DFT results

- Co7NiSi8 (R3), -1.5% biaxial strain in the (0001) plane: DFT-PBEsol density of states within about 0.4 eV of the Fermi level 0.292 states/eV per atom, energy relative to the unstrained cell 6.951 meV/atom, mean in-plane stress, positive in tension -7.059 GPa
- Sn3Ge3SeS2Te3 (Cm, #8): rVV10 volume 28.4 Å³/atom